First-principles data

sphalerite (zinc(II) sulfide), carbon interstitial (C_i), chemical potentials referenced to the elemental phases; r2SCAN with HSE06 band edges (remark: a lower state may be missing; not checked against measurements); formation energy (EF = Eg/2): 5.43 eV; preferred defect charge q with the electron chemical potential at mid-gap: 0.00 e
clean m-ZrO2(-111), Si atom (bonded to 3 H and Si, and to O of the surface) of intact adsorbed Si2H6, θ = 0.75 nm⁻²; HSE06 ΔSCF on r2SCAN+rVV10 geometries (remark: not checked against measurements; at best metastable, as a reacted form is lower); BE(Si 2p3/2) − BE(Si 2p3/2, Si bonded to 3 H and Si in Si2H6 gas): -0.91 eV
RuO2 (P42/mnm), rutile-type structure, in tension along [100], other stresses relaxed; DFT-r2SCAN (remark: run without spin, though a magnetic state lies lower at the highest stress; past the first instability in r2SCAN); frequency of the softest non-translational phonon mode in a small supercell under 17.5% tensile strain (negative values denote imaginary modes): -4.38 THz; frequency of the softest non-translational phonon mode in a small supercell under 20% tensile strain (negative values denote imaginary modes): -6.35 THz; frequency of the softest non-translational phonon mode in a small supercell under 22.5% tensile strain (negative values denote imaginary modes): -7.56 THz; frequency of the softest non-translational phonon mode in a small supercell under 25% tensile strain (negative values denote imaginary modes): -8.13 THz
uncoated rutile-phase GeO2(110), ordered monolayer of the sulfonic acid C12H26O3S (R-SO3H → RSO3* + H*, R = dodecyl, H* on a surface anion), 2.8 molecules/nm², 1 per cell; rev-vdW-DF2 (remark: this kind of calculation missed its lab check; sensitive to the slab's thickness); film thickness from the topmost atom of the uncoated substrate to the topmost atom of the monolayer, ignoring hydrogen: 9.9 Å
polar Pca2_1 ZrO2(001) slab between the Ti faces of two TiN(111) electrodes shorted together, 8 cation planes thick, rock-salt TiN strained to fit the film, abrupt single-domain model, polarization counted from cubic fluorite, with 1/2 O added and 1/2 H added for each outermost cation at its top interface, polarized toward the top interface; r2SCAN+rVV10 (remark: not checked against measurements); film-center-to-bulk ratio of out-of-plane polarization: 94 %
alpha-aluminium oxide, germanium incorporated on the aluminum sublattice next to germanium incorporated on the aluminum sublattice (Ge_Al–Ge_Al), charge -1, spin 1/2, about C1 symmetry, nucleus: Ge with 6 O at 2.05 to 2.31 Å, part of the defect, 3.43 Å from the atom with the most spin; r2SCAN on HSE06 geometries (remark: this charge is never the stable one); CQ(⁷³Ge): -19.4 MHz; net spin within the atom's Voronoi cell: 0.003 electrons
one HF molecule on free-standing pristine monolayer InSe; r2SCAN+rVV10 (remark: r2SCAN+rVV10 missed its lab check on the few such cases measured; bonds of the sheet break open; the molecule splits and forms again on the way); ΔE (free gas → permeation TS): 1.43 eV; diffusion barrier through the sheet, starting from the physisorption site: 1.60 eV
clean InAs(111)B-(2×2) surface, reaction As4(g) → As4* (adsorption of a growth species), surface supercell of 1.92 nm²; HSE06-D3(BJ)//r2SCAN+rVV10 (remark: not checked against measurements); adsorption energy Ead (more negative means stronger binding): -0.95 eV
substitutional F on the O site in amorphous Ga-Zn-O (Ga:Zn = 1:5), where the host O had one 1.80 Å bond to Ga and two bonds to Zn of 1.89 and 1.98 Å; HISS (remark: a learned potential made the glass; not checked against measurements; one site in one model); Fermi level, counted upwards from the conduction band minimum, at which the ion takes two electrons and parts into a neutral O vacancy and a distant ion (charge +1): 0.11 eV
V_O in a-Ga-Sn-Zn-O (Ga:Sn:Zn = 1:2:4); DD-PBE0 (remark: a learned potential made the glass; not checked against measurements; some of its traps are shallow in r2SCAN, and may ionise in a larger cell); standard deviation of the ε(+2/0) transition level across defect sites: 0.55 eV; σ[ε(+2/0)] over sites, any downhill hops included for each charge state: 0.43 eV; SD over sites of the +2/0 charge transition level, without a site change between charge states: 0.30 eV
alpha-quartz silicon(IV) oxide (P3_221), carbon incorporated on the oxygen sublattice next to a lithium interstitial (C_O–Li_i), total magnetic moment 1 μB for q = 0 and 0 μB for q = -1; r2SCAN + one-dimensional multiphonon theory with HSE06 coupling (remark: such values missed their lab check badly, and real capture can be far faster); σn (direct multiphonon, 300 K, q = 0): 3.9e-22 cm²
an O vacancy with added F near the interface of amorphous HfO2 on amorphous InGaZn4O7, 0.2 Å into the amorphous HfO2 from interface 1; HISS (remark: one site in one model; the defect moves or rebonds away from this site; a lower structure may be missing; its depth differs with its charge; not checked against measurements); energy required to remove the F atom to a free atom, with the Fermi level at the VBM of amorphous InGaZn4O7: 1.10 eV; fluorine binding energy (positive when bound, relative to the free atom) for a midgap Fermi level in amorphous InGaZn4O7: 2.80 eV; energy required to remove the F atom to a free atom, with the Fermi level at the CBM of amorphous InGaZn4O7: 4.50 eV
a-In-Ga-O (cation ratio In:Ga = 1:5), Ga atom (bonded to 5 O; to 6 O without the defect; 1.96 Å from the defect) at an O vacancy (charge 0; the missing O was bonded to 3 Ga; nearest metals Ga at 1.5 Å, Ga at 2.0 Å, Ga at 2.1 Å, In at 3.5 Å and Ga at 3.7 Å); LAK on r2SCAN geometries (remark: such values missed their lab check; a learned potential made the glass); C_Q(⁷¹Ga): 11.4 MHz
a-In-Ga-O (cation ratio In:Ga = 1:2), O atom (neighbours Ga at 1.86 Å (which has 4 O), Ga at 1.86 Å (4 O), In at 2.19 Å (5 O); 3.72 Å from the defect) at an O vacancy (charge 0; the missing O was bonded to 1 In and 2 Ga; nearest metals Ga at 1.6 Å, In at 1.7 Å, Ga at 1.9 Å, Ga at 3.0 Å and Ga at 3.4 Å), smeared by 1 eV, energy axis anchored to the peak position measured for ZnO; r2SCAN with half a core hole (remark: such values missed their lab check; a learned potential made the glass); O K-edge absorption onset at a cross section of 0.25 Mb: 532.26 eV; centre of gravity of the oxygen K-edge X-ray absorption spectrum over 528–548 eV: 539.07 eV; O K-edge XANES peak energy (peak 1 of 5): 533.7 eV; energy of the 2nd of 5 maxima in the oxygen K-edge X-ray absorption spectrum: 535.8 eV; O K-edge XANES peak position (peak 3 of 5): 538.1 eV; E_peak (O K-edge XAS, peak 4 of 5): 541.2 eV
the reaction CH3CH2OH* → CH3CHOH* + H* on Mo(110) precovered with 10.7 CO per nm², 1.12 nm² cell; harmonic transition-state theory on r2SCAN+rVV10//rev-vdW-DF2 (remark: the same calculation in rev-vdW-DF2 missed its lab check on clean surfaces' barriers; includes a transfer of charge that depends on the cell, and is probably overstated); log10 of the reverse reaction rate per site in s⁻¹ at unit coverages and 300 °C: 2.6
the reaction Ir(MeCp)(cod)* + O* → Ir(MeCp)* + cyclo[CH(O)CH2CH2CHCHCH2CH2CH]* on Ir(111) precovered with 7.4 O per nm², 1.61 nm² cell, cod: 1,5-cyclooctadiene; r2SCAN+rVV10//rev-vdW-DF2 (remark: the same calculation in rev-vdW-DF2 missed its lab check on clean surfaces' barriers; includes a transfer of charge that depends on the cell, and is probably overstated; DFT didn't follow the whole path); barrier height from the separately adsorbed reactants: 2.39 eV
RuSi (Pm-3m), Mo migration by the vacancy mechanism, on Si's site, paired with a vacancy of Si, rich limits set by the pure elements or spontaneous vacancies, ignoring other compounds; RPBE on r2SCAN geometries (remark: the same calculation in r2SCAN missed its lab check; an upper bound; diffusion in real samples may be far faster); diffusion activation energy at the equilibrium vacancy concentration under Ru-rich conditions: 2.64 eV; diffusion activation energy at the equilibrium vacancy concentration under Si-rich conditions: 3.12 eV
amorphous In-Ga-Zn oxide (In:Ga:Zn = 1:3:2), H atom (of a hydroxyl; nearest O at 0.983 and 1.94 Å; its O has Ga at 2.05 Å (which has 3 O), Zn at 2.11 Å (4 O), In at 2.34 Å (6 O)) at interstitial H (charge -1; as a hydroxyl; nearest metals Ga at 2.3 Å, Zn at 2.4 Å, Zn at 2.7 Å, In at 2.8 Å and Ga at 2.8 Å); DFT-r2SCAN (remark: such values missed their lab check, which had only other elements; a learned potential made the glass; metals trap two of the electrons, and in HSE06 such forms are almost never as stable as charge +1; includes a lasting rearrangement of the glass); ²H quadrupole coupling constant C_Q: 0.240 MHz; EFG asymmetry parameter η: 0.07
polar orthorhombic (Pca21) ZrO2 with Ca on 3.12% of the cation sites and Nb on 6.25% of the cation sites, stress-free, one quasi-random Zr29Nb2CaO64 cell, uniform polarization reversal through the tetragonal structure; r2SCAN+rVV10 (remark: not checked against measurements); ΔEsw (switching barrier): 36.9 meV per formula unit; ΔE between final and initial polarization states, E_final − E_initial, with dopants kept on their original sites: -3.1 meV per formula unit; ½ΔP on switching, c-axis component: 53.9 μC/cm2
4H-carborundum, titanium incorporated on the silicon sublattice next to an oxygen interstitial (Ti_Si–O_i), 4H polytype, charge +1, spin 1/2, on the quasi-cubic site of Si, about Cs symmetry, nucleus: Si with 4 C at 1.87 to 1.91 Å, 4.75 Å from the atom with the most spin; r2SCAN on HSE06 geometries; net spin within the atom's Voronoi cell: 0.015 electrons
a CuInP2S6-type monolayer of CuGaP2Se6, relaxed from a polar start, dipole pointing up; DFT-PBEsol (remark: the same calculation in r2SCAN+rVV10 missed its lab check; another form is lower than the polar one); height of the mobile cation above the layer's middle: 1.236 Å
Si3Ge (P-4m2) with P on 0.521% of the Si sites (1.9×10²⁰ cm⁻³), ordered alloy, periodic array of neutral dopants, site beside 4 Si, at the undoped r2SCAN lattice, site symmetry -42m; DFT-r2SCAN (remark: the same calculation in HSE06 missed its lab check; another form is close in energy, and other methods may prefer it); change in the electron optical mass on including SOC (rigid bands of the undoped host filled with as many electrons): 0.0 %
a free-standing (111) film of 5 cation layers cut from polar orthorhombic (Pca21) Hf0.5Zr0.5O2, polar axis c, Hf and Zr in alternate planes, with 2 × (OH⁻ added on the positive face and H⁺ added on the negative face) per 45 Å² cell; r2SCAN+rVV10 (remark: not checked against measurements; sensitive to the arrangement of H; the k-mesh can miss a band edge); electron affinity from the bulk CBM at the negative polar surface: 1.09 eV
vacant O site near the junction of SiO2 with the (001) surface of Ge, within a-SiO2, 2.8 Å beyond interface 2, first shell of 2 Si; DFT-r2SCAN (remark: one site in one model; not converged with the cell's size; the same calculation in HSE06 missed its lab check); effective correlation energy U (negative for negative-U behavior), charge state +1: -1.38 eV